First-principles data

Calculations on BaAl4 in I4/mmm with LDA yield a frequency of the lowest Γ-point optical mode (negative values denote imaginary frequencies) of 79.24 1/cm.

With PBEsol, we obtain for orthorhombic In2AlGaSb3As in #38 a frequency of the lowest Γ-point optical mode (negative values denote imaginary frequencies) of 31.65 1/cm.